Computed values

[DFT (PBEsol)] LuScIn₂N₄ (P2/m): lowest zone-center optical phonon frequency (negative if imaginary) = 99.37 cm-1, ε_∞ (isotropic average) = 9.109, direction-averaged lattice contribution to the thermal conductivity at 300 K = 9.414 W/mK, isotropic average of the lattice thermal conductivity tensor at 300 K in the absence of isotopic disorder = 9.419 W/mK, isotropically averaged refractive index n(λ → ∞) = 3.018
[r²SCAN+SOC] InAu2Sb (R-3m), +2.4% uniaxial strain along [1-100]: computed band gap = 0.00 eV